{"compound": "rock-salt CaO supercell with 2 of its 16 Ca atoms replaced by Sr", "system": "one quasi-random cell, stress-free, space group Fmmm, pseudocubic axes a ≤ b ≤ c", "method": "PBEsol on r2SCAN+rVV10 geometries", "remark": "not checked against measurements", "average BEC of Sr along a [e]": 2.50, "average Sr Born charge Z* parallel to b [e]": 2.50, "average c-axis Born charge of strontium [e]": 2.48, "average BEC of Ca along a [e]": 2.35, "average Ca Born charge Z* parallel to b [e]": 2.35, "average c-axis Born charge of calcium [e]": 2.36}
{"compound": "a (110) superlattice of perovskite SrZrO3 and BaZrO3", "system": "1 and 1 cation planes in turn, stress-free, space group P42/nmc, pseudocubic axes a ≤ b", "method": "PBEsol on r2SCAN+rVV10 geometries", "remark": "not checked against measurements", "average BEC of Sr along a [e]": 2.61, "average Sr Born charge Z* parallel to b [e]": 2.61, "average c-axis Born charge of strontium [e]": 2.56, "average BEC of Ba along a [e]": 2.65, "average Ba Born charge Z* parallel to b [e]": 2.65, "average c-axis Born charge of barium [e]": 2.77}